DFT results

| compound | system | method | remark | quadrupole coupling C_Q of ¹¹⁵In [MHz] | field-gradient asymmetry η |
|---|---|---|---|---|---|
| low-density amorphous InGaZnO$_4$ (4.75 g/cm³) | In atom (neighbours O at 2.03, 2.12 and 2.17 Å; H at 1.71 Å; nearest metal Zn at 3.03 Å; 1.71 Å from the defect) at an O vacancy holding two H (charge 0; as two H on metals; the missing O was bonded to 2 In and 1 Zn; nearest metals In at 2.1 Å, In at 2.5 Å, Zn at 2.5 Å, Zn at 2.6 Å and Zn at 3.7 Å) | HSE06 on r2SCAN geometries | such values missed their lab check, which had only other elements; a learned potential made the glass | -474 | 0.12 |